Simulation summary

## Si(110), with one H on each top Si atom, etch step (*Si)(*SiH)2SiBr + Br(g) → (*SiH)2SiBr2 + *Si• (Br• breaking the Si-Si back bond), 1.25 nm² cell
r²SCAN+rVV10 results
remark: not checked against measurements; without the halogen atom's spin-orbit coupling
adsorption energy of the unreacted molecule (negative = exothermic): -0.51 eV
energy change from the separated reactants to the product: -1.11 eV

## F/Ge(100)-(2×1) with F-Ge-Ge-F dimers, etch step (*Ge)2(*GeF)GeF + Br2(g) → (*Ge)2GeBrF + *GeBrF (Br2 breaking the Ge-Ge dimer bond), computational cell spanning 1.28 nm² in the surface plane
HSE06-D3(BJ)//r²SCAN+rVV10 with a ωB97M-V cluster correction results
remark: not checked against measurements
adsorption energy of the pre-reaction complex (negative if exothermic): -0.26 eV
E_rxn (product minus isolated reactants): -2.83 eV

## SiO2(101) (α-cristobalite, 4.9 single silanols/nm²), reaction B-O-H* + InMe3 → B-O-InMe2* + CH4 (next cycle's ligand exchange; following O-H* + BCl3 → O-BCl2* + HCl and then O-BCl2* + H2O → O-BCl(OH)* + HCl and then O-BCl(OH)* + H2O → O-B(OH)2* + HCl; the grafted B is bonded to one O of the surface), calculated in a cell of 1.63 square nanometers
r²SCAN+rVV10 results
remark: not checked against measurements
energy of adsorption of the unreacted species (exothermic taken as negative): -0.87 eV
overall reaction energy at the most favourable site found (isolated reactants → isolated products): -1.95 eV

## Si3N4 (amorphous, surface NH2: 4.3 nm⁻², surface NH: 4.3 nm⁻²), etch step (*N)2(*NH)Si(NH2) + HF(g) → (*N)(*NH)SiF(NH2) + *NH (HF breaking the Si-N back bond (to *N), with a neighbouring group of the surface as the proton's relay), at the silicon atom originally bound to nitrogen at 1.71, 1.71, 1.81 and 1.85 Å, with the 1.85 Å bond being cleaved, 1.16 nm² slab model
RPBE//r²SCAN+rVV10 results
remark: not checked against measurements; a proton is already shared or passed in the adsorbed state; one patch of a glass that a learned potential made; one site of one small amorphous model; the surface is metastable, as it has a lower form
adsorption energy of the pre-reaction complex (negative if exothermic): -0.54 eV